With LDA, we obtain for anatase-phase TiO2 with 2 Ga substituted for Ti and 1 O atom removed in a cell of 24 formula units (stress-free Pm cell, most stable ordering found, in the frame of the ideal anatase cell with a ≤ b) (remark: the same calculation in r2SCAN+rVV10 missed its lab check) a soft phonon frequency for polarization along a of 249 1/cm, a soft-mode frequency along the b axis of 241 1/cm, a soft-mode frequency along the c axis of 337 1/cm, a proportion of the ionic dielectric response along a arising from the soft phonon of 0.17, a relative contribution of the soft mode to the lattice dielectric constant along b of 0.37 and a soft-mode dielectric strength normalised to the sum over all polar phonons (E ∥ c) of 0.25.

Calculations on SrZrO3 (perovskite, 8 f.u. cell, 1 Zn in place of Sr) (no residual stress, S.G. Pm, a ≤ b ≤ c in the pseudocubic frame) with r²SCAN+rVV10 (remark: this method missed its lab check; the cell is polar, so this may be a frozen ferroelectric's response) yield a soft phonon frequency for polarization along a of 226 1/cm, a soft-mode frequency along the b axis of 201 1/cm, a soft-mode frequency along the c axis of 205 1/cm, a proportion of the ionic dielectric response along a arising from the soft phonon of 0.28, a relative contribution of the soft mode to the lattice dielectric constant along b of 0.19 and a soft-mode dielectric strength normalised to the sum over all polar phonons (E ∥ c) of 0.20.

With GGA-PBEsol, we obtain for CaTiO3 perovskite (2 Gd_Ca + 1 Ca vacancy per 8 f.u.) (lowest in energy of the configurations tested, no applied stress, space group Pm, referred to pseudocubic axes a ≤ b ≤ c) (remark: the same calculation in r2SCAN+rVV10 missed its lab check; the perovskite cell's tilts and polarity may come from its cation order; the cell is polar, so this may be a frozen ferroelectric's response) a soft phonon frequency for polarization along a of 120 1/cm, a soft-mode frequency along the b axis of 80 1/cm, a soft-mode frequency along the c axis of 218 1/cm, a proportion of the ionic dielectric response along a arising from the soft phonon of 0.15, a relative contribution of the soft mode to the lattice dielectric constant along b of 0.10 and a soft-mode dielectric strength normalised to the sum over all polar phonons (E ∥ c) of 0.11.

Calculations on perovskite SrTiO3 with 6 Ba for Sr and 6 Hf for Ti in 8 formula units (one quasi-random cell, stress-free, space group Cm, pseudocubic axes a ≤ b ≤ c) with GGA-PBEsol (remark: the same calculation in r2SCAN+rVV10 missed its lab check; the cell is polar, so this may be a frozen ferroelectric's response; omits the quantum motion that keeps real SrTiO3 non-polar) yield a soft phonon frequency for polarization along a of 157 1/cm, a soft-mode frequency along the b axis of 157 1/cm, a soft-mode frequency along the c axis of 65 1/cm, a proportion of the ionic dielectric response along a arising from the soft phonon of 0.11, a relative contribution of the soft mode to the lattice dielectric constant along b of 0.11 and a soft-mode dielectric strength normalised to the sum over all polar phonons (E ∥ c) of 0.19.

With LDA, we obtain for perovskite SrZrO3 with 1 Al substituting for Zr and 1 H interstitial per 8 formula units (zero-stress geometry in P1, lowest-energy atomic arrangement found, axes chosen so that a_pc ≤ b_pc ≤ c_pc) (remark: the same calculation in r2SCAN+rVV10 missed its lab check; the cell is polar, so this may be a frozen ferroelectric's response) a soft phonon frequency for polarization along a of 58 1/cm, a soft-mode frequency along the b axis of 58 1/cm, a soft-mode frequency along the c axis of 65 1/cm, a proportion of the ionic dielectric response along a arising from the soft phonon of 0.28, a relative contribution of the soft mode to the lattice dielectric constant along b of 0.17 and a soft-mode dielectric strength normalised to the sum over all polar phonons (E ∥ c) of 0.09.

With LDA, we obtain for a perovskite cell of 8 BaTiO3 units with co-substitution of 4 Ba by La and 4 Ti by Ga (single SQS, fully relaxed, space group Cc, pseudocubic a ≤ b ≤ c) (remark: the same calculation in r2SCAN+rVV10 missed its lab check) a soft phonon frequency for polarization along a of 135 1/cm, a soft-mode frequency along the b axis of 135 1/cm, a soft-mode frequency along the c axis of 95 1/cm, a proportion of the ionic dielectric response along a arising from the soft phonon of 0.16, a relative contribution of the soft mode to the lattice dielectric constant along b of 0.16 and a soft-mode dielectric strength normalised to the sum over all polar phonons (E ∥ c) of 0.17.

With r²SCAN+rVV10, we obtain for a (001) superlattice of anatase TiO2 and ZrO2 (2 and 1 cation planes in turn, stress-free, space group C2/c, the ideal anatase cell's axes a ≤ b) (remark: this method missed its lab check) a soft phonon frequency for polarization along a of 225 1/cm, a soft-mode frequency along the b axis of 225 1/cm, a soft-mode frequency along the c axis of 162 1/cm, a proportion of the ionic dielectric response along a arising from the soft phonon of 0.17, a relative contribution of the soft mode to the lattice dielectric constant along b of 0.17 and a soft-mode dielectric strength normalised to the sum over all polar phonons (E ∥ c) of 0.10.

Calculations on a perovskite cell of 8 SrTiO3 units with co-substitution of 1 Sr by Ca and 1 Ti by Hf (one SQS supercell relaxed to zero stress, P1 symmetry, pseudocubic a ≤ b ≤ c) with GGA-PBEsol (remark: the same calculation in r2SCAN+rVV10 missed its lab check; the perovskite cell's tilts and polarity may come from its cation order; the cell is polar, so this may be a frozen ferroelectric's response; omits the quantum motion that keeps real SrTiO3 non-polar) yield a soft phonon frequency for polarization along a of 186 1/cm, a soft-mode frequency along the b axis of 48 1/cm, a soft-mode frequency along the c axis of 74 1/cm, a proportion of the ionic dielectric response along a arising from the soft phonon of 0.12, a relative contribution of the soft mode to the lattice dielectric constant along b of 0.10 and a soft-mode dielectric strength normalised to the sum over all polar phonons (E ∥ c) of 0.10.